{"compound": "titanium tin platinum selenide TiSnPt2Se8", "space_group": "P-1", "system": "Cl_Se (site 4 of 4), 1 in 16", "method": "r²SCAN", "mean density of states in a window of roughly ±0.4 eV centred on EF [states/eV per atom]": 0.235}
{"compound": "cadmium zinc telluride CdZn3Te4", "space_group": "R3m", "system": "(11-20)-oriented surface, 6.5 Å film", "method": "HSE", "computed E_gap [eV]": 2.45}
{"compound": "CaAu8Al4", "space_group": "C2/m", "system": "In substituting for Al, 1 in 8", "method": "AM05", "remark": "doubtful: it includes the strain energy of another functional's geometry", "substitution energy E_sub [eV]": 0.93}
{"compound": "hafnium niobium vanadium nitride HfNb3V2N6", "space_group": "P3m1", "method": "r²SCAN", "mean density of states in a window of roughly ±0.4 eV centred on EF [states/eV per atom]": 0.308}
{"compound": "cadmium zinc telluride Cd2ZnTe3", "space_group": "P1", "system": "Cu_Zn (site 2 of 2), 1 in 4", "method": "HSE", "computed largest eigenvalue gap in the neighborhood of the Fermi level [eV]": 1.496, "computed HOMO-LUMO gap [eV]": 0.000}
{"compound": "KBC4N4", "space_group": "I41/a", "system": "neutral V_C, 40-atom cell", "method": "DFT-LDA", "net spin magnetisation per cell [μB]": 2, "maximum site-projected spin moment [μB]": 1.941}
{"compound": "bismuth manganese selenide BiMnSe3", "space_group": "P21/m", "system": "(010)-oriented surface, 7.3 Å film", "method": "GGA-PBEsol", "mean density of states in a window of roughly ±0.2 eV centred on EF [states/eV per atom]": 0.425, "DOS spin polarization near EF [%]": -50.30, "maximum site-projected spin moment [μB]": 3.139}
{"compound": "intermetallic TiW6", "space_group": "R-3m", "system": "neutral V_W (next to 3 Ti and 11 W), 28-atom cell", "method": "HISS", "mean density of states in a window of roughly ±0.4 eV centred on EF [states/eV per atom]": 0.480}
{"compound": "calcium carbide CaC6", "space_group": "P63/mmc", "method": "optB88-vdW", "mean density of states in a window of roughly ±0.4 eV centred on EF [states/eV per atom]": 0.220}
{"compound": "cadmium indium oxide Cd2In2O5", "space_group": "R3m", "system": "neutral V_O (site 4 of 5), 36-atom cell, from the pure elements", "method": "r²SCAN", "defect formation enthalpy ΔHf [eV]": 2.80}
{"compound": "Rb2Na2Cd2TeSe3", "space_group": "Pm", "method": "r²SCAN", "bulk elastic modulus [GPa]": 17}
{"compound": "manganese rhodium silicide MnRhSi", "space_group": "Pnma", "system": "Ir_Rh, 1 in 8", "method": "PBEsol+DMFT", "largest long-lived d-shell local moment in the paramagnetic state [μB]": 3.464, "maximum instantaneous local moment of a d shell [μB]": 3.630}
{"compound": "intermetallic MnPtCu2", "space_group": "P4/mmm", "system": "neutral V_Pt, 32-atom cell, from the pure elements", "method": "PET-OMat-S (machine-learned potential)", "defect formation enthalpy ΔHf [eV]": 2.35}
{"compound": "Al2B4N5P", "space_group": "P1", "system": "C substituting for N (site 2 of 3), 1 in 15", "method": "MVS", "net spin magnetisation per cell [μB]": 0.999, "maximum site-projected spin moment [μB]": 0.118}
{"compound": "intermetallic SrLaIr", "space_group": "P21/m", "method": "r²SCAN", "a-axis lattice constant [Å]": 5.565, "lattice constant b [Å]": 4.666, "lattice constant c [Å]": 7.660}
{"compound": "Hf4ZnC2Sb", "space_group": "P-6m2", "system": "neutral Hf vacancy (site 2 of 2), 32-atom cell", "method": "r²SCAN", "mean density of states in a window of roughly ±0.4 eV centred on EF [states/eV per atom]": 0.435}
{"compound": "Pd4Cu3Sn2", "space_group": "C2/m", "system": "(100) surface, 8.0 Å film", "method": "r²SCAN+SOC", "WF [eV]": 4.46}
{"compound": "PdIn2", "space_group": "I4/mcm", "system": "neutral In-on-Pd antisite, 24-atom cell", "method": "DFT-LDA", "mean density of states in a window of roughly ±0.4 eV centred on EF [states/eV per atom]": 0.414}
{"compound": "GaIn3PSb3", "space_group": "Cm", "system": "(010)-oriented surface, 6.6 Å film", "method": "GAM", "IP [eV]": 4.72}
{"compound": "Fe2Pd8Ag", "space_group": "C2/m", "method": "MACE-MPA-0 (machine-learned potential)", "lowest zone-centre optic mode frequency (negative when imaginary) [1/cm]": 85.36}
{"compound": "intermetallic Sc2Mn3Al", "space_group": "R-3m", "method": "AM05", "mean density of states in a window of roughly ±0.4 eV centred on EF [states/eV per atom]": 0.988}
{"compound": "GaB4As5", "space_group": "Cm", "system": "Si_Ga, 1 in 5", "method": "TASK", "computed largest eigenvalue gap in the neighborhood of the Fermi level [eV]": 0.952, "computed HOMO-LUMO gap [eV]": 0.000}
{"compound": "intermetallic Ta3WCo8", "space_group": "P3m1", "system": "Ti_Ta (next to 12 Co, 1 Ta and 3 W), 1 in 9", "method": "SG4", "mean density of states in a window of roughly ±0.4 eV centred on EF [states/eV per atom]": 1.473}
{"compound": "Ni5Al3", "space_group": "Pbam", "system": "(100) surface, 7.4 Å film", "method": "r²SCAN-L", "remark": "doubtful: it includes the strain energy of another functional's geometry", "surface energy σ [J m⁻²]": 2.18}